DFT results

Crystal, Symmetry, Functional, Remark, Excess enthalpy over a mechanical mixture of P42/mnm AlSb and P42/mnm BSb [meV/atom]
AlBSb2, I-42d, HSEsol, doubtful: it includes the strain energy of another functional's geometry, 198.2